Simulation summary

At the r²SCAN level, Pd4Si [Cmmm, orthorhombic] shows an elastic constant (C44) of 45.3 GPa, an elastic constant (C55) of 96.1 GPa and an elastic constant (C66) of 49.5 GPa.
At the HSE06 level, Cs3InO3 [P21/c, monoclinic] shows a theoretical least direct gap of 3.77 eV and a theoretical band gap with spin-orbit coupling of 3.76 eV.
According to r²SCAN, Cr9Ru4 [R-3m, rhombohedral] has a volume of 12.5 Å³ per atom.
According to r²SCAN, ZrNbB2 [Amm2] has a shear modulus of 173 GPa, a Young's modulus of 410 GPa, a Poisson ratio of 0.19, a density of 6.86 g/cm³, a hydrostatic bulk modulus of 217 GPa and a universal anisotropy index of 0.22.
At the r²SCAN level, Sc4Ir7Ga6 [Im-3m, cubic] shows an interband ε2 (0.5 eV) of 99, an interband ε2 (0.75 eV) of 66, an interband ε2 (1 eV) of 32, an interband ε2 (1.25 eV) of 20, an interband ε2 (1.5 eV) of 14 and an interband ε2 (2 eV) of 12.
At the r²SCAN level, Ca3Ag2In7 [R-3m, rhombohedral] shows a permittivity at 633 nm (ε1) of -12 and a permittivity at 633 nm (ε2) of 20.
At the r²SCAN+rVV10 level, BaScP [P4/nmm] shows a quadrupole coupling size (Sc) of 0.765 MHz, a highest NQR line (Sc) of 0.164 MHz, a field gradient Vzz (P) of 1.31 ×10²¹ V/m² and a field gradient's asymmetry (P) of 0.00.
At the r²SCAN level, ScMnRu [Imma, orthorhombic] (remark: metallic, and in good metals electrons carry most of the heat) shows a bulk over shear modulus of 2.62, a longitudinal sound speed of 5.38 km/s, a transverse sound speed of 2.71 km/s, a mean sound speed of 3.04 km/s, a Debye temperature of 357 K and a minimum lattice thermal conductivity of 0.94 W/(m K).
At the r²SCAN+rVV10 level, Ba9As4S15 [R3m, rhombohedral] shows a mean Bader charge (Ba) of 1.49 e, a mean Bader charge (As) of 0.79 e and a mean Bader charge (S) of -1.11 e.
According to r²SCAN shifted to the HSE06 gap, Tl2CeF6 [Immm, orthorhombic] has a refractive index at 589 nm (along a) of 1.86, a refractive index at 589 nm (along b) of 1.97 and a refractive index at 589 nm (along c) of 1.97.
At the r²SCAN+U level, Ba3CoRu2O9 [Cmcm, orthorhombic] shows a mean Bader charge (Ba) of 1.62 e, a mean Bader charge (Co) of 1.48 e, a mean Bader charge (Ru) of 2.01 e and a mean Bader charge (O) of -1.15 e.
According to r²SCAN+rVV10, Y5Se6 [C2/m, monoclinic] has an energy of formation of -2.16 eV per atom.